Computed values

We ran RPBE on rescaled r2SCAN geometries on an unsupported 1.19-nm-thick nanosheet with (111) faces, made of gold in Fm-3m, no. 225 (5-atomic-layer slab, ordered O adsorption on the top side at a coverage of 6.8 × 10¹⁴ atoms/cm², conduction along [10-1] at 300 K) (remark: not checked against measurements; partly reconstructed from the ideal cut) and found that its Sharvin conductance per width G$_{Sh}$/W at a Fermi-level offset of -0.2 eV is 9.26 G₀/nm, its Sharvin conductance per width G$_{Sh}$/W at a Fermi-level offset of -0.1 eV is 9.10 G₀/nm, its Sharvin conductance per width G$_{Sh}$/W at a Fermi-level offset of +0.1 eV is 8.85 G₀/nm and its Sharvin conductance per width G$_{Sh}$/W at a Fermi-level offset of +0.2 eV is 8.90 G₀/nm. When La,H-codoped polar orthorhombic HfO$_2$ (Pca2₁) with La on 3.12% of cation sites and H on 1.56% of anion sites (unstressed, a single quasi-random Hf$_{31}$LaO$_{63}$H supercell, uniform P reversal in which polar and spacer layers trade places) is calculated with r2SCAN+rVV10 (remark: another path to the same state is lower), the saddle-point volume per cation site is 35.44 Å^3 and the theoretical E$_{gap}$ (at the transition state) is 5.1 eV. We ran rev-vdW-DF2 on the band of the Hf-O stretch of O bonded to three Hf (mixed with the antisymmetric Hf-O stretch of OH bonded to two Hf; antisymmetric Hf-O stretch of O bonded to three Hf; the higher in wavenumber of 2 such; one mode per cell) at the reacting site after the step O-H* + O-HfCl3* → (O)2HfCl2* + HCl (earlier: HfCl4 binds at O-H and loses Cl as HCl; one surface proton had also moved) on hydroxylated (001) surface of monoclinic HfO$_2$ with 7.6 bridging OH groups per nm² (simulation cell of 1.1 nm²) (remark: not checked against measurements; the product may have lower forms; less sure, as it couples to atoms that were held) and found that its surface-normal component of the infrared intensity per cell is 5.0 km/mol. When an ordered monolayer of the sulfonic acid C18H38O3S (R-SO3H → RSO3* + ½ H2, R = octadecyl) on uncoated NiAl(110) substrate (3.46 molecules/nm², 2 per cell) is calculated with rev-vdW-DF2 (remark: this kind of calculation missed its lab check), the monolayer thickness (top atom of the uncoated surface to top atom of the molecules, excluding H) is 16.9 Å. We ran PBEsol on HSE06 geometries on Tc on Ti's site in rutile TiO2 in P42/mnm (charge -1, spin 1, about D2h symmetry, nucleus: Tc with 6 O at 2.00 to 2.05 Å, part of the defect and with the most spin) and found that its Voronoi atomic spin population ρ is 1.470 electrons. When Si-H bond oxidation by H$_2$O$_2$ together with HF in water, with the Si(SiH$_3$)$_2$(OH)-H cluster representing silicon (1 mol dm⁻³ preassociated etchant, 3 further water molecules treated explicitly, oxidation in more than one elementary step) is calculated with r2SCAN-D4/SMD//B3LYP-D4 (remark: this method missed its lab check), the Gibbs free energy barrier at 25 °C (largest rise from the reactants or any preceding minimum) is 63.4 kJ/mol and the log10(k$_{Eyring}$/s⁻¹) per bond at 25 °C with 1 mol/L pre-associated etchant is 1.7. We ran r2SCAN+rVV10 on a C atom (in a molecule with no bond to the surface; bonded to 2 H and 2 C; one of 2 alike) of intact adsorbed Ru(EtCp)2 on Ru(0001) surface with a monolayer of hydrogen adsorbed at fcc hollow sites (θ = 0.99 nm⁻²) and found that its length of the shortest carbon–hydrogen bond is 1.09 Å, its distance from C to its farthest bonded H neighbor is 1.10 Å, its lower end of the C–C bond-length range is 1.49 Å, its maximum C–C bond length is 1.53 Å and its height h above the top non-H atom of the adsorbate-free slab is 4.1 Å. We ran G0W0@ωB97X-D3(BJ)//ωB97X-D3(BJ) on gaseous BMe2(CH2SiMe3) (name: dimethyl(trimethylsilylmethyl)borane) and found that its electron binding energy of occupied level 1, numbered downward from the highest with degenerate levels taken together is 10.2 eV, its electron binding energy of occupied level 2, numbered downward from the highest with degenerate levels taken together is 10.8 eV, its electron binding energy of occupied level 3, numbered downward from the highest with degenerate levels taken together is 11.0 eV, its electron binding energy of occupied level 4, numbered downward from the highest with degenerate levels taken together is 11.6 eV, its electron binding energy of occupied level 5, numbered downward from the highest with degenerate levels taken together is 13.2 eV and its electron binding energy of occupied level 6, numbered downward from the highest with degenerate levels taken together is 13.6 eV. When a substitutional Zn impurity at the Zr site in monoclinic zirconium dioxide in P2$_1$/c, no. 14 (total spin moment of 1 μB in the -1 charge state and 0 μB in the -2 charge state) is calculated with HISS (remark: one charge is never the lowest (negative U); the host also self-traps holes; such barriers missed their lab check, and real ones can be far lower), the Marcus activation energy for hole capture by the defect in charge state -2 is 0.00 eV. We ran HSE06 ΔSCF on r2SCAN+rVV10 geometries on a Sn atom (in C3H10NOSn; bonded to O, C and N, and to 2 O of the surface) of the adsorbed product of the step O-SnMe(NMe2)2* + H2O → O-SnMe(NMe2)(OH)* + HNMe2 (earlier: SnMe(NMe2)3 binds at O-H and loses NMe2 as HNMe2) on amorphous InGaZnO4 with 6.9 OH per nm² (coverage 0.86 per nm²) (remark: not checked against measurements; one small patch, and a learned potential made the glass; the surface is metastable, as it has a lower form; the product may have lower forms) and found that its core-level Sn 3d5/2 binding-energy shift (relative to Sn bonded to 3 N and C in gaseous SnMe(NMe2)3) is 0.22 eV. When a neighbouring Nb_Mo + Cl_S defect pair in a free-standing 2H-MoS$_2$ monolayer is calculated with HSE06 hybrid DFT (remark: not checked against measurements), the formation energy when neutral (from bcc Nb, Cl2 gas, bcc Mo and α-S) is -0.90 eV. We ran r2SCAN ΔSCF on a substitutional Ge impurity at the Zn site in zinc-blende ZnS in F-43m, no. 216 (charge 0, atom: Zn with 4 S at 2.32 to 2.33 Å, 3.9 Å from the defect) (remark: such values missed their lab check, which had only other elements) and found that its Zn 2p core-level shift relative to the perfect crystal is -0.01 eV, its Zn 2p initial-state CLS vs. defect-free bulk is 0.02 eV and its final-state contribution to the Zn 2p core-level shift relative to the perfect crystal is -0.03 eV. When a substitutional Sb impurity at the Pd site in palladium silicide in P-62m, no. 189 (lowest-energy inequivalent site, rich limits bounded by the elemental phases or spontaneous vacancy formation, competing compounds not considered) is calculated with RPBE on r2SCAN geometries (remark: not checked against measurements), the heat of solution of bulk antimony at the Pd-rich limit is 1.73 eV and the heat of solution of bulk antimony at the Si-rich limit is 0.74 eV. When the reaction O-H* + O-AlMe(OiPr)* → (O)2Al(OiPr)* + CH4 (later ligand exchange; following O-H* + AlMe2(OiPr) → O-AlMe(OiPr)* + CH4; the grafted Al is bonded to one O and one OH of the surface) on OH-functionalized Si(100)-(2×1) with one OH/H pair on each dimer, identically oriented throughout the row (simulation cell of area 1.18 nm²) is calculated with HSE06-D3(BJ)//r2SCAN+rVV10 (remark: not checked against measurements), the reaction energy ΔE with the products at infinite separation is -0.26 eV, the surface reaction energy before desorption of the gaseous product is -0.41 eV and the energy required to desorb the gaseous product is 0.15 eV. When Sb$_\text{i}$ migration in pentatitanium trisilicide in P6$_3$/mcm, no. 193 is calculated with r2SCAN meta-GGA (remark: not checked against measurements), the activation energy for migration in the [001] direction is 3.06 eV, the upper limit on the migration energy for diffusion in all three dimensions is 6.59 eV, the solution energy at the highest saddle point, relative to bulk Sb is 3.66 eV, the energy of the true interstitial relative to the lowest-energy configuration, in which it occupies a host site is 0.99 eV and the migration barrier for purely interstitial diffusion, without occupying a host lattice site is 2.07 eV. When the reaction 1/2 Br2(g) → Br(surface) on Si$_{0.5}$Ge$_{0.5}$(100)-p(2×2) buckled dimers + 13.1 Br/nm² (adsorbed on the bare surface) (cell area 1.23 nm²) is calculated with HSE06//r2SCAN+rVV10 (remark: r2SCAN+rVV10 missed its lab check on metals; a rebuilt layer, which a real surface needn't reach; one random arrangement of the alloy), the incremental reaction energy, averaged from 9.8 per nm² up to this coverage is -0.91 eV. When Co substituting for Ru at the coincidence interface of RuAl(110) with Si-terminated 3C-SiC(111) (one impurity atom per 1.64 nm², near-coincidence match of 13:20 surface cells, in-plane rotation 16.1°, misfit accommodated by straining SiC 0.8% and -1.3%) is calculated with DFT (PBEsol) (remark: the same calculation in r2SCAN missed its lab check; an idealized interface, with no sites tried inside the SiC; includes a transfer of charge that parted faces wouldn't have), the Δ(2γ_int) per solute atom in the Rice-Wang model, solute on the SiC fracture surface (negative = embrittling) is 0.83 eV. When a substitutional Cu impurity at the Al site in ordered In$_{0.25}$Al$_{0.75}$As in P-43m, no. 215 (atomically ordered alloy, growth limit most favourable to defect formation, copper and aluminum chemical potentials of 0 and -1.24 eV, respectively, measured from the elements) is calculated with r2SCAN with HSE06 band edges (remark: the defect may not keep this charge in a larger cell; not checked against measurements), the E$_f$(q = +2, E$_F$ = E$_{VBM}$) is 2.06 eV. We ran r2SCAN ΔSCF on r2SCAN+rVV10 geometries on a surface Cu atom (bonded to O, and to O of the adsorbate; 0.5 Å below the adsorbate-free surface's top heavy atom; one of 2 alike) beside reacted 2,2,6,6-tetramethyl-3,5-heptanedione (enol) (split into C11H19O2 (on Cu) and H (on O)) on bare Cu2O(111) (coverage 0.81 per nm²) (remark: its lab check passed, but had no case like this; another termination may be more stable; the surface is metastable, as it has a lower form; includes a rearrangement of the slab; other products may be lower; less sure for a transition metal in a compound) and found that its Cu 2p3/2 relative binding energy (substrate line set to zero) is 0.21 eV, its initial-state Cu 2p3/2 chemical shift referenced to the substrate signal is -0.29 eV and its screening component of the substrate-referenced copper 2p3/2 binding-energy shift is 0.50 eV. We ran HSE06 on r2SCAN geometries on a recoiling Al atom in AlSb in F-43m (bonded to 4 Sb, 144-atom cell at 0 K, kicked about 3° off [111], 3° from pointing at a bonded neighbour, on a line that passes 0.1 Å from the Sb atom 2.7 Å ahead, one trajectory after a recoil of 13.1 eV) (remark: not checked against measurements) and found that its total formation energy of the relaxed residual defects is 4.94 eV. When ZnSe:Al (F-43m, [Al] = 1.4×10²¹ cm⁻³, 6.25% of the Zn sublattice) (neutral dopants on a regular lattice, r2SCAN cell of the dopant-free crystal, SOC off) is calculated with LAK on r2SCAN geometries (remark: the same calculation in HSE06 missed its lab check; the sampled k-points may miss some valleys), the optical band gap widening (undoped host, same electron concentration, jellium background) is 1.370 eV, the m*$_e$,opt of the undoped host at matched carrier density with jellium compensation is 0.412 m0 and the bare plasma frequency ω$_p$ of the dopant-free host with equally many electrons in jellium is 2.14 eV. When a surface O atom (bonded to 2 La, and to C of the adsorbate; 0.9 Å above the adsorbate-free surface's top heavy atom) beside intact adsorbed HCOOH on pristine (0001) facet of hexagonal-phase La$_2$O$_3$ (θ = 0.83 nm⁻²) is calculated with r2SCAN+rVV10 (remark: at best metastable, as a reacted form is lower; a bond of the surface opens), the length of the shortest oxygen–lanthanum bond is 2.47 Å, the distance from O to its farthest bonded La neighbor is 2.52 Å and the bond length between surface O and adsorbate C is 1.34 Å. When a Ga atom (bonded to 5 O; 2.91 Å from the defect) at an O vacancy with one H 2.9 Å away (charge -1; as H on metal; the missing O was bonded to 3 Ga; the metals nearest to the vacant site are Ga at 1.3 Å, Ga at 1.6 Å, Ga at 2.6 Å, Ga at 3.5 Å and Ga at 3.5 Å) in amorphous Ga2O3 is calculated with HSE06 on r2SCAN geometries (remark: such values missed their lab check; a learned potential made the glass; metals trap two of the electrons), the ⁷¹Ga NMR quadrupolar coupling parameter C_Q is 20.4 MHz. We ran RPBE//rev-vdW-DF2 on Hf/N-terminated HfN(100) with adsorbed HfHNF (remark: the same calculation in rev-vdW-DF2 missed its lab check) and found that its formation energy referenced to solid Hf and gas-phase HF, NH$_3$ and H$_2$ is -2.62 eV.